Mn3FeSe4F4 (P3m1) by r2SCAN+rVV10 (remark: doubtful: it includes the strain energy of another functional's geometry) -> energy of mixing from MnSeF and FeSeF in the P3m1 structure 10.6 meV/atom
F2 Fe1 Mn1 Se2 (No. 6) by TM (remark: doubtful: it includes the strain energy of another functional's geometry) -> energy of mixing from MnSeF and FeSeF in the P3m1 structure 17.98 meV/atom